{"formula": "SnTiS₄", "sg": "No. 156", "case": "biaxially strained by -2% in the (0001) plane", "xc": "HLE16", "calculated bandgap [eV]": 0.5}
{"formula": "AlLiRb₂F₆", "sg": "No. 225", "xc": "DFT (PBEsol)", "calculated bandgap [eV]": 7.5}
{"formula": "ordered Rb₀.₇₅K₀.₂₅I", "sg": "No. 65", "case": "biaxially strained by -2% in the (001) plane", "xc": "HSE06 hybrid DFT", "calculated bandgap [eV]": 4.9}
{"formula": "Mg₂CaS₃", "sg": "No. 164", "xc": "DD-PBE0", "calculated bandgap [eV]": 4.1}